We ran r²SCAN+rVV10 on the (001) face of orthorhombic Be2ZrTiTe2 in Amm2, #38 and found that its γ_surf is 0.21 J/m².
When the (311) surface of Pb7SnTe8 in Fm-3m is calculated with r²SCAN+rVV10, the γ_surf is 0.43 J/m².
We ran r²SCAN on the (101) surface of SmRu2Si2 in Pnma and found that its γ_surf is 1.86 J/m².
When the (001) face of tetragonal CaCdBe2F8 in I-4, #82 is calculated with r²SCAN, the γ_surf is 0.54 J/m².
We ran r²SCAN+rVV10 on the (01-11) face of trigonal Na4Sn3GeP4 in P3m1, #156 (remark: may be polar) and found that its γ_surf is 0.68 J/m².
When the (111) face of cubic Li3TaTe4 in P-43m, #215 is calculated with r²SCAN+rVV10 (remark: may be polar), the γ_surf is 0.39 J/m².
We ran r²SCAN on the (20-1) face of B-type Sc2O3 in C2/m, #12 and found that its γ_surf is 0.84 J/m².
When the (100) face of cubic Hf6Pd16Ga7 in Fm-3m, #225 is calculated with r²SCAN, the γ_surf is 1.59 J/m².
When the (11-2) face of monoclinic Li2HgAl2S5 in C2, #5 is calculated with r²SCAN, the γ_surf is 0.48 J/m².
When the (10-1) face of monoclinic Cu2Hg2CdBe3Al2Te10 in C2, #5 is calculated with r²SCAN+rVV10, the γ_surf is 0.46 J/m².
We ran r²SCAN on the (110) face of monoclinic Cs3Ga3Te2S4 in C2/c, #15 and found that its γ_surf is 0.11 J/m².
We ran r²SCAN+rVV10 on the (001) face of orthorhombic Ba5SiB2N6 in Imm2, #44 (remark: may be polar) and found that its γ_surf is 0.79 J/m².
We ran r²SCAN on the (311) surface of cubic Laves phase LaAl2 in Fd-3m and found that its γ_surf is 1.14 J/m².
When the (112) face of tetragonal Re2AlGe in P4mm, #99 is calculated with r²SCAN (remark: perhaps lowered by a distortion), the γ_surf is 1.74 J/m².
We ran r²SCAN+rVV10 on the (1-10) surface of Sc3Ge6SbTe12 in P-1 and found that its γ_surf is 0.43 J/m².
We ran r²SCAN on the (100) surface of LiRh2O4 in Fd-3m and found that its γ_surf is 1.37 J/m².
We ran r²SCAN+U on the (0001) surface of Zn2Mo3O8 in P63mc (remark: may be polar) and found that its γ_surf is 1.05 J/m².
When the (201) face of orthorhombic CaPoO3 in Pna21, #33 is calculated with r²SCAN, the γ_surf is 0.84 J/m².
We ran r²SCAN on the (001) face of tetragonal BaLa2In2O7 in P42/mnm, #136 and found that its γ_surf is 0.97 J/m².
We ran r²SCAN on the (101) face of chalcopyrite ZnSiP2 and found that its γ_surf is 1.14 J/m².
We ran r²SCAN on the (112) surface of K2NbO3Cl in I4mm and found that its γ_surf is 0.56 J/m².
We ran r²SCAN+rVV10 on the (111) face of orthorhombic Ba2Ga in Pnma, #62 and found that its γ_surf is 0.54 J/m².
We ran r²SCAN on the (110) face of cubic TaIrSn in F-43m, #216 and found that its γ_surf is 2.30 J/m².
When the (0001) face of rhombohedral CoNi3As8 in R-3, #148 (nonmagnetic calculation) is calculated with r²SCAN, the γ_surf is 1.16 J/m².
We ran r²SCAN on the (01-12) face of rhombohedral KNbO2 in R3m, #160 (remark: may be polar) and found that its γ_surf is 1.08 J/m².
We ran r²SCAN+rVV10 on the (110) face of orthorhombic ZnBe3Te4 in Pmn21, #31 and found that its γ_surf is 0.50 J/m².
When the (0001) face of hexagonal W8Ir2PtC7 in P-6m2, #187 is calculated with r²SCAN, the γ_surf is 1.87 J/m².
When the (11-20) face of hexagonal YZrRe3Os in P63mc, #186 is calculated with r²SCAN, the γ_surf is 2.61 J/m².
We ran r²SCAN on the (211) face of orthorhombic RaNi2P4 in Immm, #71 (nonmagnetic calculation) and found that its γ_surf is 0.62 J/m².
When the (100) face of tetragonal SnGe2O6 in P42/mnm, #136 is calculated with r²SCAN+rVV10, the γ_surf is 1.44 J/m².
We ran r²SCAN+rVV10 on the (001) face of tetragonal Y2Bi4O8Te in P4/mmm, #123 and found that its γ_surf is 0.43 J/m².
When the (010) surface of BaPd2Sn in Pnma is calculated with r²SCAN, the γ_surf is 0.80 J/m².